When the 8-formula-unit CaTiO3 perovskite supercell with 3 Hf substituted for Ti (one quasi-random cell, stress-free, space group P1, pseudocubic axes a ≤ b ≤ c, single domain at 0 K and fixed strain) is calculated with PBEsol (remark: the same calculation in r2SCAN+rVV10 missed its lab check; the field probably drives it into or near another form; the cell is polar, so this may be a frozen ferroelectric's response; r2SCAN+rVV10 overestimates undoped CaTiO3's permittivity), the large-signal permittivity along a over ±1 MV/cm is 91.6, the a-axis polarisation induced by a field of 1 MV/cm in the less polarisable sense is 5.43 μC cm⁻², the stored energy density at 1 MV/cm along a (stiffer field polarity) is 2.58 J/cm³, the induced polarization P_ind (1 MV/cm, E ∥ a, softer sense) is 10.61 μC cm⁻² and the stored energy density at 1 MV/cm along a (softer field polarity) is 5.65 J/cm³. We ran r2SCAN on H_i near the pseudomorphic Si0.75Ge0.25/Si(001) interface (4.1 Å into the Si0.75Ge0.25 from interface 1, bonded to 1 Ge + 1 Si at charge +1, bonded to 1 Si at charge -1) (remark: one site in one model; the same calculation in HSE06 missed its lab check) and found that its effective U for charge state 0 is -0.25 eV.